crystal	system	functional	remark	result
gaseous Zr(OH)2	name: dihydroxozirconium	PBE0-D3(BJ)//ωB97X-D3(BJ)	not checked against measurements; a ground state's spin is unsure; not a one-electron transition, so may not be a spectrum's first strong band	vertical ionization energy 6.47 eV
imidazole adsorbed on Ru(0001), with a quarter layer of O in hcp hollows (2×2)	coverage 0.99 per nm², intact	rev-vdW-DF2	not checked against measurements	adsorption energy (negative if bound) -1.59 eV